Simulation summary

According to r2SCAN, monoclinic Li2SeO4·H2O in P21, #4 (remark: signs depend on the cell's orientation) has a piezo constant e14 of -0.08 C/m², a piezo constant e16 of 0.01 C/m², a piezo constant e21 of -0.23 C/m², a piezo constant e22 of -0.76 C/m², a piezo constant e23 of -0.13 C/m² and a piezo constant e25 of -0.03 C/m². At the PBEsol+U level, orthorhombic rhodium(IV) fluoride in Fdd2, #43 (remark: signs depend on the cell's orientation) shows a piezo constant e15 of -0.07 C/m², a piezo constant e24 of -0.02 C/m², a piezo constant e31 of -0.15 C/m², a piezo constant e32 of -0.17 C/m² and a piezo constant e33 of -0.23 C/m². According to PBEsol+U, monoclinic MgNb3O8 in Cm, #8 (remark: signs depend on the cell's orientation) has a piezo constant e11 of 0.47 C/m², a piezo constant e12 of 0.16 C/m², a piezo constant e13 of -0.18 C/m², a piezo constant e15 of -0.04 C/m², a piezo constant e24 of -0.56 C/m² and a piezo constant e26 of -0.15 C/m². At the r2SCAN level, ZnCr2O7 in P21 (remark: signs depend on the cell's orientation) shows a piezo constant e14 of 0.01 C/m², a piezo constant e16 of -0.01 C/m², a piezo constant e21 of -0.30 C/m², a piezo constant e22 of 0.21 C/m², a piezo constant e23 of 0.05 C/m² and a piezo constant e25 of 0.01 C/m². At the r²SCAN+rVV10 and r²SCAN level, orthorhombic lithium selenoindate in Pna21, #33 (remark: signs depend on the cell's orientation) shows a piezo constant e15 of -0.14 C/m², a piezo constant e24 of -0.11 C/m², a piezo constant e31 of -0.13 C/m², a piezo constant e32 of -0.16 C/m² and a piezo constant e33 of 0.26 C/m². According to r2SCAN, triclinic CuAu2PS4 in P1, #1 (remark: signs depend on the cell's orientation) has a piezo constant e21 of 0.28 C/m², a piezo constant e22 of 0.56 C/m², a piezo constant e23 of 0.19 C/m², a piezo constant e24 of 0.21 C/m², a piezo constant e25 of -0.01 C/m² and a piezo constant e26 of -0.08 C/m². At the r2SCAN level, monoclinic barium calcium borate fluoride in Cm, #8 (remark: signs depend on the cell's orientation) shows a piezo constant e11 of 0.33 C/m², a piezo constant e12 of 0.08 C/m², a piezo constant e13 of -0.33 C/m², a piezo constant e15 of 0.14 C/m², a piezo constant e24 of 0.20 C/m² and a piezo constant e26 of 0.71 C/m². At the r²SCAN+rVV10 and r²SCAN level, tetragonal MgGa2Te4 in I-4, #82 (remark: signs depend on the cell's orientation) shows a piezo constant e14 of 0.07 C/m², a piezo constant e15 of 0.02 C/m², a piezo constant e31 of 0.01 C/m² and a piezo constant e36 of 0.11 C/m². At the r2SCAN level, cubic Y4C3 in I-43d, #220 (remark: signs depend on the cell's orientation) shows a piezo constant e14 of 3.11 C/m². At the r2SCAN level, monoclinic Cu2HgSiSe2S2 in C2, #5 (remark: signs depend on the cell's orientation) shows a piezo constant e34 of -0.19 C/m² and a piezo constant e36 of -0.42 C/m². According to r²SCAN+rVV10 and r²SCAN, tetragonal Al2SbAs in P-4m2, #115 (remark: signs depend on the cell's orientation) has a piezo constant e15 of -0.09 C/m² and a piezo constant e31 of -0.08 C/m². According to r2SCAN, monoclinic Ag2Nb4O11 in Cc, #9 (remark: signs depend on the cell's orientation) has a piezo constant e31 of -0.87 C/m², a piezo constant e32 of 0.45 C/m², a piezo constant e33 of 5.21 C/m² and a piezo constant e35 of 0.09 C/m². At the r2SCAN level, orthorhombic La5Y3O12 in I212121, #24 (remark: signs depend on the cell's orientation) shows a piezo constant e14 of -0.02 C/m², a piezo constant e25 of -0.02 C/m² and a piezo constant e36 of -0.06 C/m². At the r2SCAN level, orthorhombic Mg2InVN4 in Pmn21, #31 (remark: signs depend on the cell's orientation) shows a piezo constant e15 of 0.21 C/m², a piezo constant e24 of 0.31 C/m², a piezo constant e31 of 0.53 C/m², a piezo constant e32 of 0.42 C/m² and a piezo constant e33 of -1.10 C/m². According to r²SCAN and HSE06, Ba2CuGe2O7 in P-421m (remark: signs depend on the cell's orientation) has a piezo constant e14 of 0.28 C/m² and a piezo constant e36 of -0.05 C/m². At the r2SCAN level, BaGaAsO in P63mc (remark: signs depend on the cell's orientation) shows a piezo constant e15 of 0.34 C/m², a piezo constant e31 of 0.14 C/m² and a piezo constant e33 of 0.27 C/m². According to r²SCAN+rVV10 and r²SCAN, orthorhombic Sr3GeSe4 in Pmm2, #25 (remark: signs depend on the cell's orientation) has a piezo constant e15 of 1.02 C/m², a piezo constant e24 of 0.88 C/m², a piezo constant e31 of -0.05 C/m², a piezo constant e32 of 0.00 C/m² and a piezo constant e33 of 0.20 C/m². At the r²SCAN+U and HSE06 level, monoclinic CaLaFeCrO6 in Pc, #7 (remark: signs depend on the cell's orientation) shows a piezo constant e31 of 0.16 C/m², a piezo constant e32 of 0.15 C/m², a piezo constant e33 of -0.70 C/m² and a piezo constant e35 of -0.18 C/m². At the r²SCAN+U level, Ca2W3O8 in Cm (remark: signs depend on the cell's orientation) shows a piezo constant e11 of -0.19 C/m², a piezo constant e12 of 0.06 C/m², a piezo constant e13 of 0.41 C/m², a piezo constant e15 of 0.24 C/m², a piezo constant e24 of -0.06 C/m² and a piezo constant e26 of -0.10 C/m². According to r2SCAN, CuPt-ordered Ga2AsP (remark: signs depend on the cell's orientation) has a piezo constant e15 of 0.12 C/m², a piezo constant e22 of 0.16 C/m², a piezo constant e31 of 0.12 C/m² and a piezo constant e33 of -0.22 C/m². At the r2SCAN level, triclinic Al11O15N in P1, #1 (remark: signs depend on the cell's orientation) shows a piezo constant e31 of -0.04 C/m², a piezo constant e32 of -0.06 C/m², a piezo constant e33 of 0.16 C/m², a piezo constant e34 of -0.02 C/m², a piezo constant e35 of 0.05 C/m² and a piezo constant e36 of -0.02 C/m². According to r²SCAN+rVV10 and r²SCAN, hexagonal Sr4OBr6 in P63mc, #186 (remark: signs depend on the cell's orientation) has a piezo constant e15 of 0.03 C/m², a piezo constant e31 of 0.05 C/m² and a piezo constant e33 of -0.16 C/m². At the r2SCAN level, BiMg2GaO6 in R3 (remark: signs depend on the cell's orientation) shows a piezo constant e11 of -0.01 C/m², a piezo constant e14 of 0.02 C/m², a piezo constant e15 of -0.37 C/m², a piezo constant e22 of -0.21 C/m², a piezo constant e31 of 0.16 C/m² and a piezo constant e33 of 0.04 C/m². According to r2SCAN, Li2SrGeS4 in I-42m (remark: signs depend on the cell's orientation) has a piezo constant e14 of -0.05 C/m² and a piezo constant e36 of -0.46 C/m². According to r2SCAN, Ga7AlAs8 in F-43m (remark: signs depend on the cell's orientation) has a piezo constant e14 of 0.22 C/m². According to r2SCAN, hexagonal RbCd(CO3)F in P-6c2, #188 (remark: signs depend on the cell's orientation) has a piezo constant e22 of 0.02 C/m². According to r2SCAN, Bi6ZnO8(SO4)2 in C2 (remark: signs depend on the cell's orientation) has a piezo constant e34 of 0.49 C/m² and a piezo constant e36 of 0.17 C/m². According to r2SCAN, half-Heusler ThNiSn (remark: signs depend on the cell's orientation) has a piezo constant e14 of 0.66 C/m². At the r2SCAN level, Ag3SiF7 in Cm (remark: signs depend on the cell's orientation) shows a piezo constant e31 of -0.01 C/m², a piezo constant e32 of -0.17 C/m², a piezo constant e33 of -0.35 C/m² and a piezo constant e35 of 0.25 C/m². According to r2SCAN, AlPS4 in I-4 (remark: signs depend on the cell's orientation) has a piezo constant e14 of -0.01 C/m², a piezo constant e15 of 0.00 C/m², a piezo constant e31 of -0.17 C/m² and a piezo constant e36 of -0.18 C/m². According to r2SCAN, CdBeS2 in I-42d (remark: signs depend on the cell's orientation) has a piezo constant e14 of 0.17 C/m² and a piezo constant e36 of 0.18 C/m². According to r2SCAN, cubic CuAl5S8 in F-43m, #216 (remark: signs depend on the cell's orientation) has a piezo constant e14 of -0.06 C/m².